Computed values

Calculations on NbFeSb (niobium iron antimonide) (F-43m) (sheared by +6.75% between the [001] and [110] axes) with PET-OMat-S (machine-learned potential) yield a lowest optical phonon at the zone centre (negative if imaginary) of 198.7 cm⁻¹.

Calculations on In2AlAs2Sb (Imm2) (-1% [001] uniaxial strain) with DFT-LDA yield a lowest optical phonon at the zone centre (negative if imaginary) of 46.20 cm⁻¹.